Calculated properties

Formula; Case; Theory; Remark; log10 reaction rate (s⁻¹ per free site, from the gas, 1 Torr, 200 °C); log10 reaction rate (s⁻¹ per free site, from the gas, 1 Torr, 300 °C); log10 reaction rate (s⁻¹ per free site, from the gas, 1 Torr, 400 °C); Common logarithm of the rate coefficient in s⁻¹ for reaction from the adsorbed state at T = 100 °C; Common logarithm of the rate coefficient in s⁻¹ for reaction from the adsorbed state at T = 200 °C; Common logarithm of the rate coefficient in s⁻¹ for reaction from the adsorbed state at T = 300 °C
a-SiO2 at a surface coverage of 4.1 OH/nm²; "reaction (O)2ZrCl2* + H2O → (O)2ZrCl(OH)* + HCl (co-reactant's ligand exchange; following O-H* + ZrCl4 → O-ZrCl3* + HCl and then O-H* + O-ZrCl3* → (O)2ZrCl2* + HCl; the grafted Zr is bonded to two O and one OH of the surface), cell area 1.45 nm²"; transition-state theory on HSE06-D3(BJ)//r2SCAN+rVV10 with a CCSD(T) cluster correction; "r2SCAN+rVV10 missed its lab check on barriers; one patch of a glass that a learned potential made; the products lie above the transition state"; 2.0; 1.9; 1.9; -0.6; 2.0; 3.7